First-principles data

Q: What does MACE-MPA-0 (machine-learned potential) give for Ti4NbN5 (I4/mmm, No. 139) (remark: without LO-TO splitting)?
A: The highest zone-center phonon is 536 cm⁻¹.

Task: estimate the BLYP result for ordered TlBr0.5I0.5 (P4/mmm, No. 123) (remark: without LO-TO splitting).
Answer: highest zone-center phonon 53 cm⁻¹

Q: What does PBEsol give for SiGe5N8 (Pm) (+1.5% uniaxial strain along [001]) (remark: without LO-TO splitting)?
A: The highest zone-center phonon is 929 cm⁻¹.

Task: estimate the LDA result for Ba2ZrPbO6 (P4/mmm, No. 123) (remark: without LO-TO splitting).
Answer: highest zone-center phonon 747 cm⁻¹